Simulation summary

r2SCAN meta-GGA run on ZrSbSe (C2/m), point defect Mo_{Sb}, 1-in-10 replacement finished: density of states within about 0.4 eV of the Fermi level = 0.296 states/eV per atom
DFT (PBEsol) run on CaMg2Cu4(1 0 0) surface (I4/mcm), film 7.7 angstroms in thickness finished: calculated band gap = 0.0 eV
r2SCAN meta-GGA run on ZrIrP (Pnma) finished: density of states within about 0.4 eV of the Fermi level = 0.215 states/eV per atom
DFT (PBEsol) run on MgScRhPd (F-43m) finished: elastic constant C44 = 62.82 GPa, Poisson's ratio (Hill average) = 0.364, longitudinal speed of sound in a polycrystal = 4.970 km/s, transverse speed of sound in a polycrystal = 2.301 km/s, elastic Debye temperature = 307.3 K
r2SCAN meta-GGA run on Y4N2Br3Cl3 (Cm) finished: hole mass (harmonic mean over directions) = 2.741 m_e, energy of mixing from Y2NCl3 and Y2NBr3 in the C2/m structure = 0.361 meV/atom
HSE06 hybrid DFT run on SrCu3O4 (Pm-3n), point defect V_{O}⁰, 32-atom supercell finished: density of states within about 0.4 eV of the Fermi level = 0.267 states/eV per atom
SevenNet-0+D3(BJ) (machine-learned potential) run on CuBO2 (I-42d), (110) surface, 15.2 Å film finished: surface energy = 0.8 J/m²
TASK run on TaTcIrAl(1 1 0) surface (F-43m), film 13.1 angstroms in thickness finished: calculated band gap = 0.0 eV